Calculated properties

lutetium indium sulfide (LuInS₂) (R3m) / PET-OMAD-S (machine-learned potential) / compression modulus 48 GPa
beryllium zinc sulfide (BeZnS₂) (Pmn2₁) / DFT (LDA) / effective mass of electrons 0.39 m₀
intermetallic Be₄IrAl (F4̄3m) / DFT-PBEsol / average volume per atom 9 Å^3/atom
CdSnSiO5 (C2/c) / DFT (LDA) (remark: doubtful: it includes the strain energy of another functional's geometry) / enthalpy of formation -2.2 eV per atom
intermetallic TaW₂Ti (Pm) / DFT-PBEsol / ν (Hill average) 0.343 / polycrystalline P-wave velocity 4.726 km/s / isotropic aggregate V_S 2.312 km/s / θ_D^el 306.1 K
fluorite-type PtAl2 (Fm-3m), -1.2% uniaxial strain along [111] / rVV10+SOC / theoretical electronic band gap 0.0 eV; vs observed: unstrained PtAl2 (Fm-3m): band gap 0 eV (a metal, no gap)
titanium gallium nitride (Ti₃GaN) (P4/mbm) / DFT-r2SCAN / average volume per atom 14 Å^3/atom
lutetium scandium indium sulfide (LuScIn₄S₈) (C2/m) / optB88-vdW / theoretical electronic band gap 0.0 eV